Simulation summary

Within PBEsol on HSE06 geometries, $\mathrm{Ru_{Zr}}$ in monoclinic O$_2$Zr (charge +2, spin 1, about C1 symmetry, nucleus: Ru with 7 O at 1.84 to 2.15 Å, part of the defect and with the most spin) (remark: transition-metal guests' couplings missed their lab check; the ground state is unsure; the orbital term is left out, and may be large) is found to have an isotropic ¹⁰¹Ru hyperfine coupling a of 40.0 MHz and an axial ¹⁰¹Ru hyperfine coupling b (A∥ = a + 2b) of -8.09 MHz.
$\mathrm{Ru_{Al}}$ in sapphire (Al$_2$O$_3$) (charge +1, spin 1, about C1 symmetry, nucleus: Ru with 6 O at 1.93 to 1.99 Å, part of the defect and with the most spin) was studied in HSE (remark: transition-metal guests' couplings missed their lab check; the orbital term is left out, and may be large), where its isotropic ¹⁰¹Ru hyperfine coupling a equals 74.6 MHz and its axial ¹⁰¹Ru hyperfine coupling b (A∥ = a + 2b) equals -19.9 MHz.